{"formula": "amorphous ternary oxide containing indium and zinc in a mole ratio of 5 to 1", "case": "O atom (bonded to 3 In; to 4 In without the defect; 1.44 Å from the defect) at an O vacancy (charge +2; the missing O was bonded to 4 In; nearest metals In at 2.2 Å, In at 2.2 Å, In at 2.4 Å, In at 2.4 Å and In at 3.0 Å)", "xc": "HSE06 on r2SCAN geometries", "remark": "such values missed their lab check; a learned potential made the glass", "oxygen-17 quadrupolar coupling C_Q [MHz]": -3.52}
{"formula": "the reaction SiN(CH3)2* + H* → HN(CH3)2* + Si* on Si-terminated HfSi(210) (axes b < c < a)", "xc": "RPBE//rev-vdW-DF2", "energy barrier measured from the isolated adsorbed reactants [eV]": 1.49}
{"formula": "reaction Ir(C2H4)2(Cp)* → Ir(C2H4)2* + (Cp)* on Si-terminated IrSi(011) (axes b < a < c)", "xc": "r2SCAN+rVV10//rev-vdW-DF2", "remark": "the same calculation in rev-vdW-DF2 missed its lab check; the barrier may be far too high, as the path may not begin at the reactant's lowest pose; DFT didn't follow the whole path", "reaction barrier measured from the adsorbed reactant [eV]": 1.09, "apparent activation energy relative to the gas-phase reactant [eV]": -1.14}
{"formula": "amorphous ternary oxide containing gallium and zinc in a mole ratio of 5 to 1", "case": "Ga atom (neighbours O at 1.82, 1.83, 1.84 and 1.93 Å; nearest metal Ga at 3.05 Å; 2.35 Å from the defect) at an O vacancy (charge +2; the missing O was bonded to 2 Ga and 1 Zn; nearest metals Ga at 1.6 Å, Ga at 2.4 Å, Zn at 2.8 Å, Ga at 3.4 Å and Ga at 3.6 Å)", "xc": "r2SCAN", "remark": "not checked against measurements; a learned potential made the glass; without the cell's charged background, about 0.2 eV higher per unit of positive charge; with the core hole its sign may differ", "initial-state Ga 1s binding energy relative to the average for gallium in the defect-free film [eV]": 0.22, "defect-induced initial-state shift in the Ga 1s binding energy of the same atom [eV]": 0.66}
{"formula": "the reaction SiH3Cl* → SiH3* + Cl* on Si-terminated tetragonal WSi2(112) precovered with 14.5 Si per nm²", "case": "1.24 nm² cell", "xc": "harmonic transition-state theory on r2SCAN+rVV10//rev-vdW-DF2", "remark": "the same calculation in rev-vdW-DF2 missed its lab check on clean surfaces' barriers; the surface itself rearranges; the search may have missed a lower arrangement of the layer", "log10 of the reverse reaction rate per site in s⁻¹ at unit coverages and 300 °C": -4.9}
{"formula": "Zr_Al at the Σ3 (112)[1-10] STGB in CsCl-type RhAl", "case": "A = 0.87 nm² per solute", "xc": "PBEsol", "remark": "not checked against measurements", "solute binding energy at the most stable site relative to a substitutional site in bulk RhAl, negative if bound [eV]": -0.60}
{"formula": "ScN (scandium(III) nitride)", "sg": "Fm-3m", "case": "mode I cleavage on (211), for a stepped cleave in a cell measuring 6.36 by 7.79 Å", "xc": "HSE06 on r2SCAN geometries", "remark": "not checked against measurements; may depend on the slab's thickness", "work of cleavage into two relaxed surfaces with the energetically most favourable structure found at the r2SCAN level [J m⁻²]": 5.55}
{"formula": "Pb/AlN(10-10) (single adatom, bare surface)", "xc": "PBEsol", "remark": "the same calculation in r2SCAN+rVV10 missed its lab check on barriers; a lower route may have been missed; assumes that the spin changes freely along the path", "hopping diffusion barrier along the second easiest direction [eV]": 1.342}
{"formula": "alpha-quartz silicon(IV) oxide", "sg": "P3₂21", "case": "defect pair of a missing oxygen atom and fluorine incorporated on the oxygen sublattice, spin magnetic moments of 0 and 1 μB in charge states +3 and +2, respectively, metastable in charge state +2", "xc": "HSE06", "remark": "one charge is never the lowest (negative U); the pair isn't bound at some charges; an unsure charge correction", "mass-weighted displacement ΔQ between charge states +3 and +2 [amu^½ Å]": 9.38, "largest single-atom relaxation between charge states +3 and +2 [Å]": 1.01}
{"formula": "alpha-phase Al₂O₃ with a clean exposed (1-102) plane", "case": "ordered monolayer of the alcohol C10H5F17O (R-OH → RO* + H*, R = 1H,1H,2H,2H-perfluorodecyl, H* on a surface anion)", "xc": "r2SCAN+rVV10 on rev-vdW-DF2 geometries", "remark": "this kind of calculation missed its lab check", "surface coverage that minimizes the energy per molecule (out of 2.05, 2.74 and 3.08) [molecules/nm²]": 2.05}
{"formula": "ordered Hf₀.₅Zr₀.₅O₂", "sg": "P-1", "case": "interstitial gold atom, alloy with ordered site occupancies", "xc": "r2SCAN with HSE06 band edges", "remark": "a lower state may be missing; spin-orbit coupling matters here, and is left out; less sure for a partly filled d or f shell; the carriers may be the host's own; an unsure finite-size correction; the host's gap may be too narrow", "(3+/1+) thermodynamic transition level above the valence band edge [eV]": 2.11, "(3+/1+) thermodynamic transition level below the conduction band edge [eV]": 3.27}
{"formula": "rocksalt (RS) AlN supercell with substitutional doping of 2.08 Hf per 100 cations and 2.08 C per 100 anions", "case": "σ = 0, single SQS configuration, Al₄₇HfCN₄₇", "xc": "HSE06 on r2SCAN+rVV10 geometries", "remark": "the same calculation in r2SCAN+rVV10 missed its lab check", "energy referenced to the wurtzite polymorph [meV per formula unit]": 294.1}
{"formula": "wurtzite zinc monoxide", "sg": "P6₃mc", "case": "defect pair of a missing zinc atom and nitrogen incorporated on the oxygen sublattice, spin magnetic moments of 0 and 1 μB in charge states +3 and +2, respectively, metastable in charge state +2", "xc": "HISS", "remark": "it has rearranged away from the named sites; the same atoms are lower as another defect; one charge is never the lowest (negative U); such values missed their lab check", "relaxation energy in charge state +3, from the equilibrium geometry of charge state +2 [eV]": 1.56, "HR factor, q = +3, starting at the q = +2 geometry": 53, "effective mode energy in charge state +3, one-dimensional +3/+2 configuration coordinate [meV]": 27, "effective mode energy in charge state +2, one-dimensional +3/+2 configuration coordinate [meV]": 32}
{"formula": "W", "sg": "Im-3m", "case": "Ni on W's site at the ⟨100⟩ edge dislocation, Burgers vector ⟨100⟩, line along ⟨011⟩, glide plane (011), one defect per 8.9 Å of line", "xc": "PBEsol", "distance between Ni and its closest neighboring atom in the bulk [Å]": 2.71, "q_Löwdin(Ni), bulk [e]": 0.48}
{"formula": "hexagonal La2O3", "sg": "P-3m1", "case": "Mn on La's site, charge 0, spin 2, about C1 symmetry, nucleus: La with 7 O at 2.34 to 2.98 Å, 3.91 Å from the atom with the most spin", "xc": "PBEsol on HSE06 geometries", "spin density integrated over the atom's Voronoi cell [electrons]": 0.005}
{"formula": "amorphous ternary oxide containing gallium and zinc in a mole ratio of 1 to 2", "case": "O atom (bonded to 2 Ga and 2 Zn; 3.92 Å from the defect) at an O vacancy holding one H (charge -1; as H on metal; the missing O was bonded to 4 Zn; nearest metals Zn at 1.7 Å, Zn at 2.0 Å, Zn at 2.3 Å, Zn at 2.7 Å and Zn at 3.3 Å)", "xc": "r2SCAN", "remark": "such values missed their lab check; a learned potential made the glass; it may ionize in a larger cell; metals trap two of the electrons, and in HSE06 such forms are almost never as stable as charge +1; includes a lasting rearrangement of the glass", "oxygen-17 quadrupolar coupling C_Q [MHz]": -3.11, "EFG tensor asymmetry": 0.14}